r2SCAN+rVV10 gives Na3PuSe6Y2 (C2/m) an Y–Se nearest-neighbor distance of 2.87 angstrom, a Pu–Se nearest-neighbor distance of 2.92 angstrom and a Na–Se nearest-neighbor distance of 2.98 angstrom.
r2SCAN meta-GGA predicts that ScRhCuZn (F-43m) has a Rh–Zn nearest-neighbor distance of 2.67 angstrom, a Sc–Cu nearest-neighbor distance of 2.67 angstrom and a Sc–Rh nearest-neighbor distance of 2.67 angstrom.
r2SCAN meta-GGA gives AgGePd6 (P4/mmm) a Pd–Ge nearest-neighbor distance of 2.67 angstrom, a Pd–Pd nearest-neighbor distance of 2.67 angstrom and a Pd–Ag nearest-neighbor distance of 2.80 angstrom.
r2SCAN meta-GGA gives Eu3CrO6 (Cmc21) a Cr–O nearest-neighbor distance of 1.77 angstrom and a Eu–O nearest-neighbor distance of 2.23 angstrom.
r2SCAN meta-GGA predicts that O6PbRh2Tl2 (C2/m) has a Rh–O nearest-neighbor distance of 2.06 angstrom, a Pb–O nearest-neighbor distance of 2.24 angstrom and a Tl–O nearest-neighbor distance of 2.72 angstrom.
r2SCAN+rVV10 gives AsBa4Cl2P (P2/m) a Ba–P nearest-neighbor distance of 3.18 angstrom, a Ba–As nearest-neighbor distance of 3.21 angstrom and a Ba–Cl nearest-neighbor distance of 3.36 angstrom.
r2SCAN meta-GGA predicts that O7Pb2Rb2Ti2 (P-3m1) has a Ti–O nearest-neighbor distance of 1.81 angstrom, a Pb–O nearest-neighbor distance of 2.19 angstrom and a Rb–O nearest-neighbor distance of 2.99 angstrom.
r2SCAN meta-GGA gives Ag5MgSc4 (P4/mmm) a Mg–Ag nearest-neighbor distance of 2.91 angstrom and a Sc–Ag nearest-neighbor distance of 2.94 angstrom.
r2SCAN+rVV10 predicts that AgBr6Pu (C2/m) has an Ag–Br nearest-neighbor distance of 2.65 angstrom and a Pu–Br nearest-neighbor distance of 2.69 angstrom.
r2SCAN+U gives FFeNa2O4P (Pbcn) a P–O nearest-neighbor distance of 1.52 angstrom, a Fe–O nearest-neighbor distance of 2.02 angstrom, a Fe–F nearest-neighbor distance of 2.11 angstrom and a Na–O nearest-neighbor distance of 2.29 angstrom.
r2SCAN+rVV10 gives K2Li2PuSe4 (C2/m) a Li–Se nearest-neighbor distance of 2.52 angstrom, a Pu–Se nearest-neighbor distance of 2.83 angstrom and a K–Se nearest-neighbor distance of 3.35 angstrom.
r2SCAN+rVV10 gives HgAs2 (P21/c) an As–As nearest-neighbor distance of 2.43 angstrom and a Hg–As nearest-neighbor distance of 2.55 angstrom.
r2SCAN+U predicts that Li6CuCl8 (I4/mmm) has a Cu–Cl nearest-neighbor distance of 2.34 angstrom and a Li–Cl nearest-neighbor distance of 2.52 angstrom.
r2SCAN+rVV10 gives Bi6PdPt (R-3) a Pt–Bi nearest-neighbor distance of 2.77 angstrom and a Pd–Bi nearest-neighbor distance of 2.79 angstrom.
r2SCAN meta-GGA gives B2GaIr5Ti2 (P4/mbm) an Ir–B nearest-neighbor distance of 2.18 angstrom, an Ir–Ga nearest-neighbor distance of 2.58 angstrom and a Ti–B nearest-neighbor distance of 2.58 angstrom.
r2SCAN+rVV10 gives InK3La2S6 (C2/m) an In–S nearest-neighbor distance of 2.71 angstrom, a La–S nearest-neighbor distance of 2.89 angstrom and a K–S nearest-neighbor distance of 3.15 angstrom.
r2SCAN meta-GGA predicts that Ga3Hf2N3Ti4 (C2/c) has a Ti–N nearest-neighbor distance of 2.08 angstrom, a Hf–N nearest-neighbor distance of 2.22 angstrom and a Ti–Ga nearest-neighbor distance of 2.75 angstrom.
r2SCAN+rVV10 gives CeRa2S4 (Pbam) a Ce–S nearest-neighbor distance of 2.66 angstrom and a Ra–S nearest-neighbor distance of 3.18 angstrom.
r2SCAN+rVV10 predicts that ClCuGaI3 (P1) has a Ga–Cl nearest-neighbor distance of 2.24 angstrom, a Cu–Cl nearest-neighbor distance of 2.35 angstrom and a Ga–I nearest-neighbor distance of 2.56 angstrom.
r2SCAN meta-GGA predicts that TiV2Au (Ama2) has a Ti–V nearest-neighbor distance of 2.47 angstrom, a V–V nearest-neighbor distance of 2.47 angstrom and a Ti–Au nearest-neighbor distance of 2.75 angstrom.
r2SCAN meta-GGA gives Al2CoFeIr2Ti2 (P-4m2) a Co–Al nearest-neighbor distance of 2.58 angstrom, an Ir–Al nearest-neighbor distance of 2.58 angstrom, a Ti–Fe nearest-neighbor distance of 2.58 angstrom and a Ti–Ir nearest-neighbor distance of 2.58 angstrom.
r2SCAN+rVV10 predicts that Rb3SbSe4 (Pnma) has a Sb–Se nearest-neighbor distance of 2.48 angstrom and a Rb–Se nearest-neighbor distance of 3.32 angstrom.
r2SCAN meta-GGA gives F10La3Rb (Fm-3m) a La–F nearest-neighbor distance of 2.35 angstrom and a Rb–F nearest-neighbor distance of 2.96 angstrom.
r2SCAN meta-GGA gives CNiTi3 (Cmcm) a Ti–C nearest-neighbor distance of 2.11 angstrom and a Ti–Ni nearest-neighbor distance of 2.49 angstrom.
r2SCAN meta-GGA predicts that Au2LaSi2Y (P-3m1) has an Au–Si nearest-neighbor distance of 2.49 angstrom, an Y–Au nearest-neighbor distance of 3.11 angstrom and a La–Si nearest-neighbor distance of 3.26 angstrom.
r2SCAN meta-GGA predicts that C6Hf5Ti (C2/m) has a Ti–C nearest-neighbor distance of 2.26 angstrom and a Hf–C nearest-neighbor distance of 2.29 angstrom.
r2SCAN meta-GGA predicts that RuGe2 (C2/m) has a Ge–Ge nearest-neighbor distance of 2.41 angstrom and a Ru–Ge nearest-neighbor distance of 2.49 angstrom.
r2SCAN meta-GGA predicts that Hf5TiZn4 (P4/mmm) has a Hf–Zn nearest-neighbor distance of 2.84 angstrom and a Hf–Ti nearest-neighbor distance of 2.94 angstrom.
r2SCAN meta-GGA predicts that Ge3IrYb (I4mm) has an Ir–Ge nearest-neighbor distance of 2.36 angstrom and an Yb–Ge nearest-neighbor distance of 3.20 angstrom.
r2SCAN meta-GGA predicts that CoPd3As2 (Ibam) has a Co–As nearest-neighbor distance of 2.31 angstrom and a Pd–As nearest-neighbor distance of 2.42 angstrom.
r2SCAN+U+rVV10 gives AgCl6CsMo (P312) a Mo–Cl nearest-neighbor distance of 2.41 angstrom, an Ag–Cl nearest-neighbor distance of 2.72 angstrom and a Cs–Cl nearest-neighbor distance of 3.41 angstrom.
r2SCAN meta-GGA predicts that CaCuLi3N2 (Imma) has a Cu–N nearest-neighbor distance of 1.81 angstrom, a Li–N nearest-neighbor distance of 1.90 angstrom and a Ca–N nearest-neighbor distance of 2.47 angstrom.